First-principles data

a collision-limit estimate on r2SCAN-D4//PBE0-D3(BJ) with Lindemann falloff predicts that the gas-phase reaction Pt(CH3)3Cp → Pt(CH3)2Cp + CH3 (remark: not checked against measurements) has a log10 of the upper limit to the rate constant in s⁻¹ at 300 °C in 100 Pa of N₂ of 0.5.

transition-state theory on ωB97M-V with Lindemann falloff gives the gas-phase reaction Co(Me-amd)2 → CoH(Me-amd) + CH3NC(CH3)NCH2 (Me-amd: N,N'-dimethylacetamidinate) (remark: this method missed its lab check on main-group rates; the saddle lies below the separated products; a ground state's spin is unsure; a bond opens before this saddle, over an unknown barrier) a log10 of the upper limit to the rate constant in s⁻¹ at 300 °C in 100 Pa of N₂ of -3.3.

a collision-limit estimate on PBE0-D3(BJ) with Lindemann falloff predicts that the gas-phase reaction CH3C(CH3)NCHCH2 → CH3C(CH3)N + CH2CH (remark: not checked against measurements) has a log10 of the upper limit to the rate constant in s⁻¹ at 300 °C in 100 Pa of N₂ of -13.6.

a collision-limit estimate on PBE0-D3(BJ) with Lindemann falloff predicts that the gas-phase reaction CH3CH2NCH2 → CH2NCH2 + CH3 (remark: not checked against measurements) has a log10 of the upper limit to the rate constant in s⁻¹ at 300 °C in 100 Pa of N₂ of -10.1.